Simulation summary

Compound & System & Theory & Remark & Result \\
\hline
bcc W Σ3 (111)[1$\bar{1}$0] symmetric tilt GB with Ag at the boundary & substituted for W, areal solute concentration 1.44 atoms/nm² & r2SCAN + Landauer transport & this method missed its lab check on pure metals' clean boundaries; the functionals differ widely on the added resistance; may not be converged & change in specific resistance relative to the clean grain boundary -0.18 fΩ m²; AR 1.28 fΩ m²; R̄ 52.1 %; Landauer conductance divided by cross-sectional area 0.4052 ×10¹⁵ S/m² \\
amorphous phase of In-Ga-Zn-O with 1:3:6 cation stoichiometry & O atom (bonded to 1 In and 3 Zn; to 1 In and 2 Zn without the defect; 2.55 Å from the defect) at an O vacancy holding one H (charge -1; as H on metal; the missing O was bonded to 1 In, 1 Ga and 2 Zn; nearest metals Zn at 1.5 Å, Ga at 1.7 Å, Zn at 2.0 Å, In at 2.6 Å and Ga at 3.5 Å) & HSE06 on r2SCAN geometries & such values missed their lab check; a learned potential made the glass; metals trap two of the electrons, and in HSE06 such forms are almost never as stable as charge +1 & electric quadrupole coupling constant C_Q of the O-17 nucleus 4.73 MHz \\
Zr$_2$Al$_2$O$_7$ in the amorphous state & reaction Al-O + H2 → Al-H + H-O of one molecule with one Al-O bond, at a representative 1.73 Å Al–O bond, with the attacked Al coordinated by 4 O, and the leaving O by 2 Al and 1 Zr at 117° and 130° to that bond & transition-state theory on r2SCAN+rVV10 & not checked against measurements; a learned potential made the glass; other bonds change too; includes the molecule's move from another atom, where it may react more easily; rough, as the saddle's unstable mode wasn't resolved; the attacked bond doesn't fully break; no tunnelling or back reaction & log10 of the pre-exponential factor in s⁻¹ at 25 °C, including the zero-point contribution 13.4; log10 of the pre-exponential factor in s⁻¹ at 400 °C, including the zero-point contribution 13.1; log10 of the pre-exponential factor in s⁻¹ at 900 °C, including the zero-point contribution 12.9 \\
reaction Ni(acac)2(g) + 1/2 (CH3)3CNH2(g) → Ni(s) + 2 Hacac(g) + 3/4 C2H4(g) + 1/2 HCN(g) & Hacac: acetylacetone (enol), acac: acetylacetonate & CCSD(T) with measured sublimation enthalpies & - & reaction enthalpy at 298 K 1.60 eV \\